According to HISS, V_O near the a-HfO$_2$/a-In$_2$O$_3$ interface (1.0 Å from interface 1 in a-HfO$_2$, coordinated by 3 Hf and 1 In) (remark: one site in one model; not converged with the cell's size; a lower structure may be missing; the same calculation in HSE06 missed its lab check) has an effective Hubbard correlation energy U of the defect at charge +1 of -0.15 eV.

According to hybrid DFT (HSE06), an interstitial H atom close to the interface between SiO$_2$ and Si(001) (model no. 2) (1.1 Å into Si from interface 1, 2 Si bonds at q = +1, 1 Si bonds at q = -1) (remark: one site in one model; includes a wider rearrangement of the stack; its depth differs with its charge; this method missed its lab check) has an effective Hubbard correlation energy U of the defect at charge 0 of -0.20 eV.